Computed values

Crystal & Case & Method & Remark & W 6s share of the extra electron's orbital in the relaxed anion [%] & Share of the extra electron's orbital in the relaxed anion that lies outside the free atoms' occupied shells [%] & Root-mean-square radius of the extra electron's orbital in the relaxed anion [Å] \\
\hline
gaseous WBr & name: tungsten monobromide & ωB97M-V//ωB97X-D3(BJ) & a ground state's spin is unsure & 80 & 12 & 2.4 \\